When tetragonal Ge2 Hf3 Si1 Ta3 (space group No. 129) is calculated with GGA-PBE, the enthalpy of formation is -0.58 eV atom⁻¹.

We ran DD-r2SCANH with spin-orbit coupling on SrCaBr4 (space group P2/c) and found that its DD-r²SCANH Eg(min. direct) − Eg(fundamental) is 0.00 eV.

We ran r2SCAN+rVV10 on KMnO2 (space group Cmcm) and found that its enthalpy of formation is -1.98 eV atom⁻¹.

We ran rev-vdW-DF2 on triclinic As2 Te3 (space group No. 1) and found that its total magnetic moment per atom is 0.00 Bohr magnetons per atom.

We ran GGA-PBE on cubic Al1 Li1 Os1 Ta1 (space group No. 216) and found that its total magnetic moment per atom is 0.00 Bohr magnetons per atom.

When orthorhombic Ag6 K4 Se5 (space group No. 38) is calculated with GGA-PBE, the crystallographic density Dx is 3.14 g/cm³, the energy above the lowest-energy combination of other phases is 46 meV atom⁻¹ and the cohesive energy of the solid is 2.67 eV atom⁻¹.

We ran r²SCAN on FeOs3 (space group P63/mmc) and found that its enthalpy of formation is 0.12 eV atom⁻¹.

We ran r2SCAN+rVV10 on monoclinic Cu1 K1 O6 Ru2 (space group No. 12) and found that its maximum local magnetic moment is 0.61 μ_B, its volume magnetization μ0M is 0.00 T, its absolute value of the spin polarization at EF is 0.0 % and its energy gain of the FM state over the most stable alternative spin configuration is -10 meV per magnetic atom.

We ran r²SCAN on rhombohedral Mo1 S9 Sc5 (space group No. 146) and found that its volume is 20.6 A^3/atom.

When orthorhombic As1 Cl1 Sr2 (space group No. 62) is calculated with r²SCAN, the volume is 30.4 A^3/atom.

When Li3Sc3Te2O12 (space group P1) is calculated with r2SCAN+rVV10, the crystallographic density Dx is 4.40 g/cm³, the energy above the lowest-energy combination of other phases is 24 meV atom⁻¹ and the cohesive energy of the solid is 5.35 eV atom⁻¹.

We ran r²SCAN on monoclinic As4 Co1 Fe1 (space group No. 10) and found that its computed band gap is 0.00 eV.